DFT results

Calculations on HCOO adlayer on the Ir(100) surface (1.19 nm² cell) with optB88-vdW//rev-vdW-DF2 yield an average formation energy per adsorbate at a coverage of 8.4 nm⁻², relative to gas-phase H<sub>2</sub>O, CH<sub>4</sub> and H<sub>2</sub> of 1.26 eV and an average formation energy per adsorbate at a coverage of 10.1 nm⁻², relative to gas-phase H<sub>2</sub>O, CH<sub>4</sub> and H<sub>2</sub> of 1.76 eV.
With rev-vdW-DF2, we obtain for C adlayer on θ-CuAl<sub>2</sub>(101) (Al/Cu termination) (1.41 nm² cell) (remark: not checked against measurements; the surface itself rearranges; may be far too high, as forms that rebuild the surface were set aside) an average formation energy per adsorbate at a coverage of 8.5 nm⁻², relative to gas-phase CH<sub>4</sub> and H<sub>2</sub> of 2.00 eV.
With r2SCAN+rVV10//rev-vdW-DF2, we obtain for Al(CH<sub>3</sub>) adlayer/Al-terminated D0₂₃-ZrAl<sub>3</sub>(110) (1.47 nm² cell) (remark: not checked against measurements) a mean energy of formation per adsorbate from Al(s), CH<sub>4</sub>(g) and H<sub>2</sub>(g) at 0.7 per nm² of 0.13 eV, a mean energy of formation per adsorbate from Al(s), CH<sub>4</sub>(g) and H<sub>2</sub>(g) at 4.1 per nm² of 0.12 eV, a mean energy of formation per adsorbate from Al(s), CH<sub>4</sub>(g) and H<sub>2</sub>(g) at 5.4 per nm² of 0.13 eV, a mean energy of formation per adsorbate from Al(s), CH<sub>4</sub>(g) and H<sub>2</sub>(g) at 8.2 per nm² of 0.23 eV, a mean energy of formation per adsorbate from Al(s), CH<sub>4</sub>(g) and H<sub>2</sub>(g) at 9.5 per nm² of 0.35 eV and a mean energy of formation per adsorbate from Al(s), CH<sub>4</sub>(g) and H<sub>2</sub>(g) at 10.2 per nm² of 0.44 eV.
Calculations on an adlayer of RuCp on Al/Ru-terminated RuAl(110) (1.77 nm² cell) with r2SCAN+rVV10//rev-vdW-DF2 (remark: not checked against measurements; the slab's lower magnetic state isn't used) yield a mean energy of formation per adsorbate from Ru(s), CH<sub>4</sub>(g) and H<sub>2</sub>(g) at 0.6 per nm² of 5.46 eV, a mean energy of formation per adsorbate from Ru(s), CH<sub>4</sub>(g) and H<sub>2</sub>(g) at 1.1 per nm² of 5.45 eV, a mean energy of formation per adsorbate from Ru(s), CH<sub>4</sub>(g) and H<sub>2</sub>(g) at 1.7 per nm² of 5.48 eV, a mean energy of formation per adsorbate from Ru(s), CH<sub>4</sub>(g) and H<sub>2</sub>(g) at 2.3 per nm² of 5.52 eV, a mean energy of formation per adsorbate from Ru(s), CH<sub>4</sub>(g) and H<sub>2</sub>(g) at 2.8 per nm² of 5.62 eV and a mean energy of formation per adsorbate from Ru(s), CH<sub>4</sub>(g) and H<sub>2</sub>(g) at 3.4 per nm² of 5.68 eV.
Calculations on an Al/Cu-terminated η2-CuAl(001) slab (axes b < c < a) with adsorbed atomic Si (1.23 nm² cell) with rev-vdW-DF2 (remark: not checked against measurements; lies above a mixture of thinner and denser layers in rev-vdW-DF2) yield an average formation energy per adsorbate at a coverage of 8.1 nm⁻², relative to gas-phase SiH<sub>4</sub> and H<sub>2</sub> of -0.05 eV.
With RPBE//rev-vdW-DF2, we obtain for CH adlayer on the Rh(100) surface (1.16 nm² cell) an average formation energy per adsorbate at a coverage of 10.3 nm⁻², relative to gas-phase CH<sub>4</sub> and H<sub>2</sub> of 1.20 eV, an average formation energy per adsorbate at a coverage of 12.0 nm⁻², relative to gas-phase CH<sub>4</sub> and H<sub>2</sub> of 1.40 eV and an average formation energy per adsorbate at a coverage of 13.8 nm⁻², relative to gas-phase CH<sub>4</sub> and H<sub>2</sub> of 1.61 eV.
Calculations on an adlayer of dmap on Al-terminated Ni2Al3(10-11) (1.21 nm² cell, dmap: 1-dimethylamino-2-propoxide) with r2SCAN+rVV10//rev-vdW-DF2 (remark: not checked against measurements; lies above a mixture of thinner and denser layers in rev-vdW-DF2) yield an integral formation energy per adsorbate at 3.3 nm⁻² coverage, vs. CH<sub>4</sub>(g), H<sub>2</sub>O(g), NH<sub>3</sub>(g) and H<sub>2</sub>(g) of 3.18 eV.
With r2SCAN+rVV10//rev-vdW-DF2, we obtain for an adlayer of Cp on Si/Ti-terminated C54-TiSi2(131) (axes a < b < c) (1.84 nm² cell) (remark: not checked against measurements) an average formation energy per adsorbate at a coverage of 0.5 nm⁻², relative to gas-phase CH<sub>4</sub> and H<sub>2</sub> of 4.55 eV, an average formation energy per adsorbate at a coverage of 1.1 nm⁻², relative to gas-phase CH<sub>4</sub> and H<sub>2</sub> of 4.55 eV, an average formation energy per adsorbate at a coverage of 1.6 nm⁻², relative to gas-phase CH<sub>4</sub> and H<sub>2</sub> of 4.61 eV, an average formation energy per adsorbate at a coverage of 2.2 nm⁻², relative to gas-phase CH<sub>4</sub> and H<sub>2</sub> of 4.77 eV, an average formation energy per adsorbate at a coverage of 2.7 nm⁻², relative to gas-phase CH<sub>4</sub> and H<sub>2</sub> of 5.06 eV and an average formation energy per adsorbate at a coverage of 3.3 nm⁻², relative to gas-phase CH<sub>4</sub> and H<sub>2</sub> of 5.30 eV.
Calculations on an adlayer of atomic P on Al-terminated NiAl(100) (1.0 nm² cell) with RPBE//rev-vdW-DF2 (remark: not checked against measurements; lies above a mixture of thinner and denser layers in rev-vdW-DF2) yield an average formation energy per adsorbate at a coverage of 7.0 nm⁻², relative to gas-phase PH<sub>3</sub> and H<sub>2</sub> of -0.86 eV and an average formation energy per adsorbate at a coverage of 8.0 nm⁻², relative to gas-phase PH<sub>3</sub> and H<sub>2</sub> of -0.71 eV.